First-principles data

According to rev-vdW-DF2, the band of the O-H stretch of OH bonded to Si (one mode per cell) at the reacting site after the step H2O(g) → OH* + H* (at the two atoms of one dimer (bare Si and bare Ge)) on otherwise H-covered Si(001)-2×1 (2.4 nm² cell) (remark: the product may have lower forms) has a harmonic vibrational wavenumber ν̃ of 3673 1/cm.
According to LDA, ZrSSe (S-Zr-Se upward) on HfSe2, AbC BaC stacked heterobilayer (stacking listed bottom to top, anions in uppercase, layers strained to a common in-plane lattice constant) (remark: not checked against measurements) has an E_tot − E_tot(AbC AcB stacking) of -5.36 meV per unit cell, an interlayer distance between facing atomic planes of 2.917 Å, an electrostatic potential jump from the vacuum below to the vacuum above of -156.7 mV, a rigid-layer shear mode frequency of 13.0 1/cm and an interlayer breathing mode of rigid layers of 33.7 1/cm.